formula  space group  measured  method  result
BaPtSi3  I4mm  electron–phonon coupling constant = 0.5 (BaNiSn3 type)  DFT-r2SCAN  plasma frequency ωp 4.7 eV; r.m.s. band velocity at the Fermi level 0.71 ×10⁶ m/s; electronic density of states N(EF) for both spin directions 0.33 per eV per atom; electron–phonon coupling constant λ 0.52; transport e-ph coupling strength (λtr) 0.51; phonon energy at 50% of the integrated transport EPC strength λtr 24 meV
LaRu2Ge2  I4/mmm  -  DFT-r2SCAN  plasma frequency along the a axis 3.2 eV; ħω_p,c 5.2 eV
Sr2Pb3  P4/mbm  -  DFT-r2SCAN  plasma frequency ωp 3.9 eV; r.m.s. band velocity at the Fermi level 0.64 ×10⁶ m/s; logarithmic average phonon frequency ω_log 5.3 meV; coupling-weighted RMS phonon energy 6.7 meV; λ⟨(ħω)²⟩ 35 meV²; phonon energy at which the cumulative electron-phonon coupling λ(ω) reaches half its total 4.7 meV
MnFeCo2  P4/mmm  -  DFT-PBEsol  ωp for majority-spin electrons 4.0 eV; N(EF) for majority spin 0.37 per eV per atom; e–ph coupling parameter λ_maj of majority-spin electrons 0.15; λtr (majority spin) 0.16; ωp for minority-spin electrons 2.1 eV; Fermi-level DOS of minority-spin electrons 0.11 per eV per atom